Computed values

Formula	Space group	Functional	net spin moment [μ_B/atom]
NaCs6SbTe	No. 174	r2SCAN meta-GGA	0.0